Computed values

With hybrid DFT (HSE06), we obtain for an O vacancy near the interface of nitrided SiO2 on Si(110) (0.6 Å into the amorphous SiO2 from interface 1, at a site bonded to 2 Si) (remark: one site in one model; shallow levels aren't counted) a stable defect charge state q from VBM to CBM of Si of 0.00 e.

Calculations on B-for-Si substitution near the Si$_{4}$O$_{5}$N$_{2}$/Si(001) interface (1.5 Å into the amorphous Si4O5N2 from interface 2, at a site bonded to 1 N + 3 O) with HISS (remark: one site in one model; shallow levels aren't counted) yield a stable defect charge state q from VBM to CBM of Si of -1 e.